Task: estimate the PET-OMAD-S (machine-learned potential) result for a neutral Al vacancy in InAlSb2 (space group P-4m2) (32-atom cell, from the pure elements).
Answer: formation enthalpy 2.14 eV

Task: estimate the PBE result for the (11-20) facet of ordered Ga0.6Al0.4Sb (space group R3m) (8.8 Å film).
Answer: specific surface energy 0.47 J/m2